First-principles data

clean TiN(100), reaction C5HF6O2* + H2 → Hhfac + H* at a full inhibitor layer of hexafluoroacetylacetone (enol) (bound by Hhfac → C5HO2F6* + ½ H2; 2.8 per nm²), A = 1.78 nm² per cell
functional: RPBE//r²SCAN+rVV10
remark: r2SCAN+rVV10 missed its lab check on layers' densities and losses; its electronic state is in doubt; other bonds change too
net reaction energy with reactants and products at infinite separation: -0.22 eV

amorphous HfO2 (6.7 OH per nm²) after chemisorption of molybdenocene dihydride (MoCp2H2) as O-MoH(C5H5)2* at O-H* sites with release of H2, H2 adsorbed, 10 Pa gas pressure, 1.19 nm² cell
functional: transition-state theory on rev-vdW-DF2//r²SCAN+rVV10
remark: not checked against measurements; one patch of a glass that a learned potential made; the reference surface relaxed to a lower form
log10 of the equilibrium site occupancy (fraction of sites) by the intact molecule at 250 °C, neglecting reactions: -7.9

amorphous SiO2 with 4.1×10¹⁴ OH/cm², SiH2I2 adsorbed on a full inhibitor layer of (dimethylamino)trimethylsilane (bound by SiMe3(NMe2) + H* → SiC3H9* + C2H7N; 2.8 per nm²), less one molecule per cell,, 10 Pa gas pressure, 1.45 nm² cell
functional: transition-state theory on HSE06-D3(BJ)//r²SCAN+rVV10
remark: not checked against measurements; one patch of a glass that a learned potential made; the slab has a lower form; with estimated vibrations
log10 of the equilibrium site occupancy (fraction of sites) by the intact molecule at 400 °C, neglecting reactions: -8.6

clean Ru(0001), triisobutylaluminium adsorbed on a full inhibitor layer of aniline (bound by aniline → C6H6N* + ½ H2; 1.9 per nm²), less one molecule per cell,, 10 Pa gas pressure, 1.57 nm² cell
functional: transition-state theory on r²SCAN+rVV10
remark: not checked against measurements; with estimated vibrations
log10 of the equilibrium site occupancy (fraction of sites) by the intact molecule at 250 °C, neglecting reactions: 0.0

bare W(110), tetrakis(dimethylamido)hafnium adsorbed on a full inhibitor layer of (tert-butyl)(dimethylamino)dimethylsilane (bound by SiMe2(tBu)(NMe2) → SiC8H20N* + ½ H2; 2.0 per nm²), 1.48 nm² cell, gas at 10 Pa
functional: transition-state theory on optB88-vdW//r²SCAN+rVV10
remark: not checked against measurements; with estimated vibrations
log10 of the equilibrium site occupancy (fraction of sites) by the intact molecule at 250 °C, neglecting reactions: -6.9

clean Cu(111), reaction Ru(acac)2(CO)2 → Ru(acac)(CO)2* + acac* (Ru(acac)2(CO)2 = bis(acetylacetonato)dicarbonylruthenium) at a full inhibitor layer of butanethiol (bound by BuSH → C4H9S* + ½ H2; 6.1 per nm²), 10 Pa gas pressure, 1.48 nm² cell
functional: transition-state theory on optB88-vdW//r²SCAN+rVV10
remark: not checked against measurements; a surface atom is drawn up, over an unknown barrier; from a constrained structure, not a true saddle; its electronic state is in doubt; with estimated vibrations
activation energy of the reaction from the adsorbed state, from the local Arrhenius slope at 250 °C: 2.52 eV
base-10 logarithm of the unimolecular rate constant from the adsorbed state in s⁻¹ at 250 °C: -11.5
log10 of the reaction probability per impingement at T = 250 °C: -25.2